First-principles data

[DFT (r2SCAN)] Sc₂HfN₃ in P3̄m1, isolated O solute atom: E_sol(O_N) = -7.08 eV, ΔH_sol(O on N site) at saturation = -1.00 eV, volume change per O atom substituting for N = -1.2 Å³
[DFT (r2SCAN)] Hf₂W₃N₆ in P6₃/mcm, isolated O solute atom: E_sol(O_N) = -3.37 eV, ΔH_sol(O on N site) at saturation = 1.06 eV, volume change per O atom substituting for N = 1.1 Å³
[DFT (r2SCAN)] Sc₂TiTa₂N₅ in R3̄m, isolated O solute atom: E_sol(O_N) = -5.08 eV, ΔH_sol(O on N site) at saturation = 0.33 eV, volume change per O atom substituting for N = -0.5 Å³
[DFT (r2SCAN)] Tb₄Zr₂N₅ in P3̄m1, isolated O solute atom: E_sol(O_N) = -7.32 eV, ΔH_sol(O on N site) at saturation = -0.39 eV, volume change per O atom substituting for N = -2.4 Å³